Computed values

monoclinic Ir3Ni3Cu (Cm)
functional: SevenNet-l3i5 (machine-learned potential)
min. optical phonon freq. at Γ (imag. as negative): 75.53 cm-1

tetragonal La2SmAg (I4/mmm)
functional: MACE-MPA-0 (machine-learned potential)
remark: not the ground state
min. optical phonon freq. at Γ (imag. as negative): 37.76 cm-1

AgYF4 (P4/mmm)
functional: PBEsol
min. optical phonon freq. at Γ (imag. as negative): 79.85 cm-1
energy at which optical absorption first reaches 10 per micrometre: 5.647 eV
power reflection coefficient at 589 nm: 6.367 %
RI at 589 nm: 1.675
extinction coefficient κ (λ = 589 nm): 0.000
RI at 193 nm: 1.881

trigonal CrTiNbN3 (P3m1)
functional: SevenNet-0 (machine-learned potential)
min. optical phonon freq. at Γ (imag. as negative): 89.07 cm-1

orthorhombic K3BrI2 (Imm2)
functional: PBEsol
min. optical phonon freq. at Γ (imag. as negative): 17.95 cm-1
direction-averaged optical dielectric constant: 2.210
static refractive index n(0) averaged over directions: 1.487

rhombohedral PbHg4SSe4 (R3m)
functional: MACE-MPA-0 (machine-learned potential)
min. optical phonon freq. at Γ (imag. as negative): -106.0 cm-1

cubic Na9PTe3 (Pm-3m)
functional: PET-OMat-S (machine-learned potential)
min. optical phonon freq. at Γ (imag. as negative): 39.71 cm-1

orthorhombic Ba3SiO (Imma)
functional: MACE-MPA-0+D3(BJ) (machine-learned potential)
min. optical phonon freq. at Γ (imag. as negative): -30.89 cm-1

monoclinic C2H8CdI2N4O2 (P2_1/c)
functional: SevenNet-l3i5+D3(BJ) (machine-learned potential)
min. optical phonon freq. at Γ (imag. as negative): 23.06 cm-1

RuBi2AlO6 (R-3)
functional: r2SCAN
min. optical phonon freq. at Γ (imag. as negative): -811.0 cm-1

cubic Lu4AsP3 (Pm-3m)
functional: PBEsol
min. optical phonon freq. at Γ (imag. as negative): 81.54 cm-1

rhombohedral Ti3VC3N (R3m)
functional: PBEsol
min. optical phonon freq. at Γ (imag. as negative): 164.9 cm-1

tetragonal Fe3Pt2Ni3 (P-4m2)
functional: EAM (force field)
min. optical phonon freq. at Γ (imag. as negative): 92.85 cm-1

rhombohedral Nb2Co3Mo (R-3m)
functional: PBEsol
min. optical phonon freq. at Γ (imag. as negative): 83.26 cm-1

C20H8S2 (P21/c)
functional: PET-OMAD-S+D3(BJ) (machine-learned potential)
min. optical phonon freq. at Γ (imag. as negative): 34.93 cm-1

monoclinic C6H8O2 (C2/c), at 4 GPa
functional: r2SCAN+D3(BJ)
min. optical phonon freq. at Γ (imag. as negative): 63.68 cm-1

orthorhombic Fe7Mn (Pmmm)
functional: PBEsol
min. optical phonon freq. at Γ (imag. as negative): 121.7 cm-1

monoclinic Pd3Cu7 (C2/m)
functional: MACE-MPA-0 (machine-learned potential)
min. optical phonon freq. at Γ (imag. as negative): 76.71 cm-1

cubic Y3Tl (Pm-3m)
functional: LDA
min. optical phonon freq. at Γ (imag. as negative): 90.71 cm-1

tetragonal Hg4Ag3 (I4/mmm)
functional: PET-OMAD-S (machine-learned potential)
min. optical phonon freq. at Γ (imag. as negative): 10.53 cm-1

trigonal MgCd3SeTe3 (P3m1)
functional: PET-OMat-S (machine-learned potential)
min. optical phonon freq. at Γ (imag. as negative): 25.66 cm-1

orthorhombic In4N2AsSb (Pmm2)
functional: HSE06
min. optical phonon freq. at Γ (imag. as negative): 48.64 cm-1

orthorhombic HfNb2MoAs4 (Pmm2)
functional: PET-OMAD-S (machine-learned potential)
min. optical phonon freq. at Γ (imag. as negative): 59.59 cm-1

orthorhombic GaAlPAs (Pmm2), -3% equibiaxial strain in (001), other strain components zero
functional: PBEsol
min. optical phonon freq. at Γ (imag. as negative): 80.73 cm-1
direction-averaged optical dielectric constant: 10.03
static refractive index n(0) averaged over directions: 3.168

hexagonal UHg2 (P6/mmm)
functional: MACE-MPA-0 (machine-learned potential)
min. optical phonon freq. at Γ (imag. as negative): 47.77 cm-1

tetragonal NiCo6Ag (P4/mmm)
functional: PBEsol
min. optical phonon freq. at Γ (imag. as negative): 106.4 cm-1

orthorhombic InCdBi (Pnma)
functional: MACE-MPA-0 (machine-learned potential)
min. optical phonon freq. at Γ (imag. as negative): 12.07 cm-1

tetragonal Ba4CaO5 (I4/m)
functional: PBEsol
min. optical phonon freq. at Γ (imag. as negative): -139.6 cm-1
direction-averaged optical dielectric constant: 4.279
static refractive index n(0) averaged over directions: 2.069
linear birefringence (e-ray index minus o-ray index): 0.004

InNiSb (F-43m)
functional: LDA
min. optical phonon freq. at Γ (imag. as negative): 151.1 cm-1

hexagonal Hf4C2AsSe (P-6m2)
functional: SevenNet-0 (machine-learned potential)
min. optical phonon freq. at Γ (imag. as negative): 49.83 cm-1

monoclinic K2YBiS4 (P2/m)
functional: PBEsol
min. optical phonon freq. at Γ (imag. as negative): 59.78 cm-1
direction-averaged optical dielectric constant: 6.114
static refractive index n(0) averaged over directions: 2.473

orthorhombic Ba3O (Cmme)
functional: HSE06
min. optical phonon freq. at Γ (imag. as negative): 29.60 cm-1